Computed values

| compound | symmetry | system | functional | result |
|---|---|---|---|---|
| Ba2ZrTiO6 | Pmm2 | - | PBE | longest O bond length in the first coordination shell 2.137 Å |
| Ba3ZrTi2O9 | Pmm2 | +1% uniaxial strain parallel to [001] | r²SCAN | longest O bond length in the first coordination shell 2.133 Å; average strain perpendicular to the loading direction -0.208 % |